First-principles data

TlCdAlF6 in Imma / r2SCAN / energy above hull (E_hull) 12 meV per atom / cohesive energy 4.33 eV atom⁻¹ / mass density 5.71 g cm⁻³ / formation enthalpy with spin-orbit coupling -2.971 eV atom⁻¹
C6H12PN3S in R3m / r2SCAN+rVV10 / energy above hull (E_hull) 201 meV per atom / cohesive energy 4.24 eV atom⁻¹ / mass density 1.57 g cm⁻³